HSE06 on r²SCAN geometries predicts that an O atom (neighbours Ga at 1.86 Å (which has 4 O), In at 2.16 Å (5 O), Zn at 2.18 Å (4 O), In at 2.18 Å (4 O); 2.62 Å from the defect) at an O vacancy holding one H (charge +1; as H on metal; the missing O was bonded to 2 In and 1 Zn; nearest metals Zn at 1.9 Å, In at 2.1 Å, In at 2.3 Å, Ga at 3.2 Å and Ga at 3.3 Å) in InGaZnO₄ (amorphous, quench rate = 270 K/ps) (remark: such values missed their lab check; a learned potential made the glass) has a ¹⁷O NMR quadrupolar coupling parameter C_Q of 3.04 MHz and a η (EFG) of 0.51.